Simulation summary

When a metal with a share of the trapped electrons at an O vacancy holding one H (charge -1; with two electrons trapped on metals) in amorphous InGaZnO₄ with a low mass density of 5.53 g cm⁻³ is calculated with HSE06 on r2SCAN geometries (remark: such values missed their lab check; a learned potential made the glass; some sites may ionize in a larger cell; some sites include a lasting rearrangement of the glass; most sites are probably less stable than at charge +1), the mean abs(C_Q) of ⁷¹Ga for 5 sites with Ga as that atom is 24.5 MHz, the ⁷¹Ga QCC magnitude (C_Q), min. of 5 sites where the metal is Ga is 18.2 MHz, the maximum absolute ⁷¹Ga quadrupolar coupling constant C_Q among 5 sites where that atom is Ga is 31.1 MHz and the 1σ site-to-site scatter of the unsigned ⁷¹Ga quadrupole coupling C_Q (e²qQ/h) for 5 sites where the atom in question is Ga is 5.0 MHz.
We ran r2SCAN meta-GGA on a metal with a share of the trapped electrons at interstitial H (charge -1; with two electrons trapped on metals) in amorphous 2:3:1 indium-gallium-zinc oxide (remark: such values missed their lab check; a learned potential made the glass; some sites may ionize in a larger cell; some sites aren't minima in HSE06; most sites include a lasting rearrangement of the glass; most sites are probably less stable than at charge +1) and found that its mean abs(C_Q) of ⁷¹Ga for 20 sites with Ga as that atom is 22.8 MHz, its ⁷¹Ga QCC magnitude (C_Q), min. of 20 sites where the metal is Ga is 10.1 MHz, its maximum absolute ⁷¹Ga quadrupolar coupling constant C_Q among 20 sites where that atom is Ga is 38.4 MHz and its 1σ site-to-site scatter of the unsigned ⁷¹Ga quadrupole coupling C_Q (e²qQ/h) for 20 sites where the atom in question is Ga is 7.2 MHz.